Computed values

- cubic Y2O3 (Ia-3), Hf on Y's site next to Hf on Y's site, charge -1, spin 1/2, on the Y site with 6 O at a mean 2.28 Å and the Y site with 6 O at a mean 2.28 Å, about C1 symmetry, nucleus: Hf with 5 O at 2.07 to 2.26 Å, part of the defect, 3.88 Å from the atom with the most spin: DD-PBE0 on HSE06 geometries (remark: hardly checked against measurements for such a metal; the isotropic part lacks core polarization) A_iso(¹⁷⁷Hf) -0.87 MHz, dipolar ¹⁷⁷Hf hyperfine coupling constant T (A∥ = a_iso + 2T) 0.32 MHz
- hafnon (HfSiO4), Fe_Hf, charge -1, spin 5/2, about D2d symmetry, nucleus: Hf with 8 O at 2.06 to 2.28 Å, 3.56 Å from the atom with the most spin, mean of 4 alike: DD-PBE0 on HSE06 geometries (remark: hardly checked against measurements for such a metal; the isotropic part lacks core polarization) A_iso(¹⁷⁷Hf) -0.74 MHz, dipolar ¹⁷⁷Hf hyperfine coupling constant T (A∥ = a_iso + 2T) 0.09 MHz
- ZrHfO4 (No. 7), Y_Hf, polar orthorhombic phase, Hf and Zr in alternate (001) planes, charge +1, spin 1, about C1 symmetry, nucleus: Hf with 7 O at 2.01 to 2.20 Å, 2.2 Å from the atom with the most spin: PBEsol on HSE06 geometries (remark: a lower, rearranged state exists; the defect's images may have set the spin's place; the isotropic part lacks core polarization) A_iso(¹⁷⁷Hf) -11.2 MHz, dipolar ¹⁷⁷Hf hyperfine coupling constant T (A∥ = a_iso + 2T) -0.24 MHz
- ferroelectric orthorhombic HfO2, Sr_Hf, charge -1, spin 1/2, about C1 symmetry, nucleus: Hf with 7 O at 2.02 to 2.24 Å, 2.08 Å from the atom with the most spin: r2SCAN on HSE06 geometries (remark: this charge is never the stable one; the electron may be partly the host's own; the isotropic part lacks core polarization) A_iso(¹⁷⁷Hf) -22.7 MHz, dipolar ¹⁷⁷Hf hyperfine coupling constant T (A∥ = a_iso + 2T) -0.78 MHz
- AlN, nearest-neighbor Li_Al–Hf_Al pair, charge +1, spin 1, about Cs symmetry, nucleus: Hf with 5 N at 1.99 to 2.82 Å, part of the defect, 4.43 Å from the atom with the most spin: r2SCAN on HSE06 geometries (remark: the isotropic part lacks core polarization) A_iso(¹⁷⁷Hf) -0.02 MHz, dipolar ¹⁷⁷Hf hyperfine coupling constant T (A∥ = a_iso + 2T) 0.75 MHz